Simulation summary

β-SiC, Pt(Si), 3C polytype, charge +1, spin 1/2, about C1 symmetry, nucleus: Pt with 4 C at 2.01 to 2.03 Å, part of the defect and with the most spin / r2SCAN on HSE06 geometries (remark: transition-metal guests' couplings missed their lab check; much of the isotropic part may be the PAW potential's error; the orbital term is left out, and may be large; in a test radical the isotropic part was over 25% off the all-electron value) / isotropic hfcc for ¹⁹⁵Pt -487 MHz